A neutral vacant P site (VP) in Fe3Mg2P (space group R-3m) (24-atom cell, from the pure elements) was studied in HSE06 (remark: not the ground state; doubtful: it includes the strain energy of another functional's geometry), where its formation energy equals 2.62 eV. Within HSE06, a neutral vacant Ti site (VTi) in Al16Ir7Ti6 (space group Fm-3m) (29-atom cell, from the pure elements) (remark: doubtful: it includes the strain energy of another functional's geometry) is found to have a formation energy of 2.83 eV. Within r2SCAN, a slab model of the (100) surface of Ag5MgSr (about 7 Å thick) (remark: doubtful) is found to have an average DOS within approximately ±0.2 eV of the Fermi level of 0.340 states/eV per atom. the (001) CuHf2Si4 surface (space group Cmcm) (3.6 Å film) was studied in r2SCAN, where its average DOS within approximately ±0.2 eV of the Fermi level equals 0.539 states/eV per atom. The (110) surface of InAlAsSb (space group Pmn21) (11.2 Å film) was studied in optB86b-vdW, where its electron affinity χ equals 4.10 eV. Within HISS, La5Si2Sb (space group Fmmm) (remark: doubtful: the cells may differ in a second way, such as a distortion that only some of them made, so their differences needn't come from the stated change) is found to have an average DOS within approximately ±0.4 eV of the Fermi level of 0.962 states/eV per atom. Within MACE-MPA-0 (machine-learned potential), AlCu2Pt (space group F-43m) is found to have a volume of 13.4 Å³/atom. the (001) A15 Cr surface (10.7 Å film) was studied in MACE-MPA-0 (machine-learned potential), where its γ_surf equals 3.06 J m-2. In experiments on Cr (bcc, Im-3m), the mean surface energy is 2.2 J/m². A neutral Mo-on-Ta antisite (site 3 of 3) in Ta5Mo3 (space group P4/mmm) (32-atom cell, Mo-rich) was studied in MACE-MPA-0 (machine-learned potential), where its formation energy equals -0.22 eV. alpha-RuP4 (space group P21/c) was studied in HSEsol, where its theoretical Eg (direct) equals 1.580 eV. Experimentally, it has a band gap of 0.38 eV (r, CdP4 type, powder, 300 to 500 K, thermal gap, twice the resistivity activation energy, resistivity vs temperature). Within HISS, the (010) CdMgSSe surface (space group Pmc21) (21.5 Å film) is found to have a VBM depth below vacuum of 7.04 eV. Pb8SSe7 (space group Pmmm) was studied in r2SCAN+rVV10, where its theoretical width of the largest electronic gap close to EF equals 0.531 eV and its theoretical HOMO-LUMO energy gap ΔEHL equals 0.531 eV.